First-principles data

Compound; Space group; Functional; Result
monoclinic TlAuBr2Cl2; C2/c; r²SCAN+rVV10; heat of formation -0.65 eV/atom
trigonal BaCd2P2; P-3m1; r²SCAN; total magnetic moment per atom 0.00 Bohr magnetons per atom
trigonal Ba5Ni5O14; P-3m1; r²SCAN+U; heat of formation -1.82 eV/atom
RbMn2CuAs2; I4/mmm; r²SCAN; "ρ_calc 4.80 g/cc; energy relative to the most stable decomposition products 81 meV per atom; E_coh 3.24 eV/atom"
monoclinic Mn3CoSb2Te2; P2/m; r²SCAN+rVV10; "site magnetic moment (max.) 4.05 μB; μ_0M 0.91 T; abs((N_↑ − N_↓)/(N_↑ + N_↓)) at E_F 33 %; energy of the lowest non-ferromagnetic order relative to the ferromagnetic state 5 meV per magnetic atom"
monoclinic CuCoF6; P2/c; r²SCAN+U; ρ_calc 4.27 g/cc
Na3Ba2V2Se8; P2; r²SCAN; total magnetic moment per atom 0.07 Bohr magnetons per atom
Mn3WO6; R3; GGA-PBE; theoretical electronic band gap 1.01 eV